When [Pt(NO3)(OH)(H2O)2] (solvent: water) (square planar, singlet, ligand bound by 1 O; ligand, in any protonation state: nitrate) is calculated with B3LYP-D4/C-PCM with 12 explicit outer waters, the average Pt–O(ligand) bond length is 2.023 Å, the ⟨r(Pt–OOH)⟩ is 2.015 Å, the mean Pt–O(aqua) distance is 2.054 Å, the number of H-bonds donated to outer-shell waters is 5 and the number of H-bonds accepted by the solute from the outer waters is 6.
We ran DD-PBE0 on HSE06 geometries on Si on Al's site next to Zn on Al's site in α-Al2O3 (R-3c) (charge +1, spin 1/2, about C1 symmetry, nucleus: Zn with 6 O at 1.92 to 2.24 Å, part of the defect, 2.07 Å from the atom with the most spin) and found that its ⁶⁷Zn quadrupolar coupling constant CQ is -32.1 MHz and its site spin magnetisation (Voronoi-cell integration) is 0.134 electrons.
When Si–O bond hydrolysis of SiH2(SiH3)–OH (Si cluster model) in water (associative mechanism, in pure water, 3 extra water molecules treated explicitly) is calculated with ωB97M-V/SMD//B3LYP-D4 (remark: this method missed its lab check), the gas-phase electronic term ΔE‡_gas of the Gibbs energy of activation at 25 °C is 67.5 kJ mol⁻¹, the continuum solvation component of the Gibbs free energy barrier at 25 °C is -22.4 kJ mol⁻¹, the vibrational zero-point term in the activation Gibbs energy at T = 25 °C is 5.4 kJ mol⁻¹, the thermal enthalpy term ΔH‡_therm of the Gibbs energy of activation at 25 °C is -3.3 kJ mol⁻¹ and the entropic barrier −TΔS‡ at 25 °C is 48.5 kJ mol⁻¹.
We ran HSE06 on r2SCAN geometries on an O atom (bonded to 4 In; 2.55 Å from the defect) at interstitial H (charge -1; as H on metal; nearest metals In at 1.8 Å, In at 2.0 Å, In at 3.0 Å, In at 3.4 Å and Ga at 3.5 Å) in amorphous In-Ga mixed oxide with a molar In-to-Ga ratio of 2:1 (remark: such values missed their lab check; a learned potential made the glass; usually not the lowest form at this charge; includes a lasting rearrangement of the glass) and found that its electric quadrupole coupling constant C_Q of the O-17 nucleus is 1.92 MHz.